Within GGA-PBEsol, a neutral In vacancy (site 2 of 2) in In2GaAl3Sb6 in P3m1 (36-atom cell) (remark: doubtful: the moment doesn't fit the electron count, so bands are partly filled on this k-mesh) is found to have a net spin moment of the cell of 0.729 μB and a largest spin moment on one atom of 0.070 μB.
Li-site K (K_Li) (6-fold site) in monoclinic Li2CrCl4 in C2/c (1/8 substitution) was studied in GGA-PBEsol (remark: not the ground state), where its net spin moment of the cell equals 16 μB and its largest spin moment on one atom equals 3.497 μB.
A neutral vacancy on the F sublattice (V_F) (8-fold site) in trigonal CsLaPbF6 in P3 (27-site supercell) was studied in GGA-PBEsol (remark: doubtful: the cell isn't fully relaxed), where its net spin moment of the cell equals 1 μB and its largest spin moment on one atom equals 0.096 μB.
Within WC, Y-site Sr (Sr_Y) in tetragonal yttrium oxytungstate (Y2WO6) in P42/mnm (1/8 substitution) (remark: doubtful) is found to have a net spin moment of the cell of 0.120 μB and a largest spin moment on one atom of 0.019 μB.
Zn-site Au (Au_Zn) in tetragonal Mg2HgZnS4 in I-42m (1/5 substitution) was studied in r²SCAN, where its net spin moment of the cell equals 1 μB and its largest spin moment on one atom equals 0.267 μB.
Si-site Ir (Ir_Si) (site 1 of 2) in orthorhombic silica (SiO2) in Ibam (1/12 substitution) was studied in LAK, where its net spin moment of the cell equals 1 μB and its largest spin moment on one atom equals 0.659 μB.
Ga-site Fe (Fe_Ga) (site 5 of 5) in monoclinic ScGa5Al2N8 in Cm (1/10 substitution) was studied in GGA-PBEsol, where its net spin moment of the cell equals 5 μB and its largest spin moment on one atom equals 3.553 μB.
A neutral interstitial H atom (H_i) in triclinic Mn2CuAs2O8 in P-1 (26-site supercell) was studied in vdW-DF2, where its net spin moment of the cell equals 19 μB and its largest spin moment on one atom equals 4.413 μB.
Within LDA, Ir substituting for Mg in wurtzite MgTe in P63mc (6.25% Ir) is found to have a net spin moment of the cell of 3 μB and a largest spin moment on one atom of 1.456 μB.
Within HSE06, a neutral Mo-on-Se antisite in NbMoSeTe3 in P3m1 (24-atom cell) is found to have a net spin moment of the cell of 0.000 μB and a largest spin moment on one atom of 0.000 μB.
A neutral O vacancy (4-fold site) in Sr2CrTaO6 in I4/m (30-atom cell) was studied in r²SCAN+rVV10 (remark: not the ground state), where its net spin moment of the cell equals 9 μB and its largest spin moment on one atom equals 2.821 μB.
Within GGA-PBEsol, Mn-site Ag (Ag_Mn) in rhombohedral manganese(II) oxide (MnO) in R-3m (-3.6% (0001) epitaxial strain, dopant fraction 1/14) is found to have a net spin moment of the cell of 4 μB and a largest spin moment on one atom of 4.282 μB.
Within TASK, Cu-site Cr (Cr_Cu) in tetragonal Cu2CdSnTe4 in I-42m (1/8 substitution) is found to have a net spin moment of the cell of 5 μB and a largest spin moment on one atom of 3.795 μB.
Within LC-ωPBE, Ir-site Mn (Mn_Ir) in cubic NaMgIrH6 in F-43m (1/4 substitution) is found to have a net spin moment of the cell of 2 μB and a largest spin moment on one atom of 2.128 μB.
Neutral N on the Ag site in AgCN4H4 in P-1, no. 2 (40-atom supercell) was studied in r²SCAN+D3(BJ), where its net spin moment of the cell equals 2 μB.
O-site N (N_O) in cubic Mg3ZnO4 in P-43m (1/16 substitution) was studied in GGA-PBEsol, where its net spin moment of the cell equals 0.998 μB and its largest spin moment on one atom equals 0.470 μB.
O-site P (P_O) (4-fold site) in orthorhombic calcium orthostannate (Ca2SnO4) in Pbam (1/16 substitution) was studied in r²SCAN+rVV10, where its net spin moment of the cell equals 1 μB and its largest spin moment on one atom equals 0.520 μB.
Within r²SCAN+rVV10, O-site Cl (Cl_O) (site 3 of 3) in monoclinic NaFeSe2O8 in C2/m (1/24 substitution) is found to have a net spin moment of the cell of 14 μB and a largest spin moment on one atom of 3.940 μB.
A neutral vacancy on the P sublattice (V_P) (site 3 of 3) in orthorhombic InAl3P3As in Pmm2 (64-site supercell) was studied in LDA, where its net spin moment of the cell equals 1.001 μB and its largest spin moment on one atom equals 0.035 μB.
Ca-site Ru (Ru_Ca) in tetragonal calcium tungstate (25% Ru doping) was studied in GGA-PBEsol, where its net spin moment of the cell equals 4 μB and its largest spin moment on one atom equals 2.995 μB.
Ni substituting for Mo in scheelite-type BaMoO4 in I41/a (1 in 4) was studied in r²SCAN, where its net spin moment of the cell equals 4 μB and its largest spin moment on one atom equals 1.516 μB.
Nb-site Li (Li_Nb) in wolframite-type scandium niobate (1/4 substitution) was studied in r²SCAN-L, where its net spin moment of the cell equals 4 μB and its largest spin moment on one atom equals 0.704 μB.
A neutral vacancy on the Mg sublattice (V_Mg) in monoclinic LiMgFeO3 in C2 (36-site supercell) was studied in r²SCAN, where its net spin moment of the cell equals 2 μB and its largest spin moment on one atom equals 3.989 μB.
Within r²SCAN, Pb-site Lu (Lu_Pb) in β-lead dioxide in P42/mnm (12.5% Lu doping) is found to have a net spin moment of the cell of 0.926 μB and a largest spin moment on one atom of 0.144 μB.
Within PBEsol+U, a neutral O vacancy (site 6 of 6) in Mg2CuTeO6 in P1 (30-atom cell) is found to have a net spin moment of the cell of 3 μB and a largest spin moment on one atom of 0.713 μB.
A neutral Pd vacancy in PdSnSe3 in C2/m (30-atom cell) was studied in r²SCAN, where its net spin moment of the cell equals 2 μB and its largest spin moment on one atom equals 0.288 μB.
Within r²SCAN+D3(BJ), Ga-site Zn (Zn_Ga) in monoclinic Ga2Ti2O7 in P21/c (1/8 substitution) is found to have a net spin moment of the cell of 1 μB and a largest spin moment on one atom of 0.691 μB.
Within GGA-PBEsol, Ti substituting for Ru in RuTlF6 in R-3 (1 in 4) is found to have a net spin moment of the cell of 8 μB and a largest spin moment on one atom of 1.615 μB.
Ca-site Ta (Ta_Ca) in monoclinic calcium metavanadate (CaV2O6) in C2/m (25% Ta doping) was studied in DD-r²SCANH, where its net spin moment of the cell equals 3 μB and its largest spin moment on one atom equals 0.765 μB.
A neutral Mo-on-Te antisite (site 1 of 3) in Mo4SSe4Te3 in Cm (24-atom cell) was studied in rVV10, where its net spin moment of the cell equals 1.972 μB and its largest spin moment on one atom equals 1.049 μB.
A neutral vacancy on the N sublattice (V_N) (site 5 of 5) in monoclinic In2B3N5 in Cm (30-site supercell) was studied in r²SCAN, where its net spin moment of the cell equals 1 μB and its largest spin moment on one atom equals 0.318 μB.
Within r²SCAN, Rh substituting for Si in SiN2 in Pa-3 (1 in 16) is found to have a net spin moment of the cell of 1 μB and a largest spin moment on one atom of 0.448 μB.